ordered In0.5Ga0.5As in P3m1 | PBE | volume 26.7 Å³/atom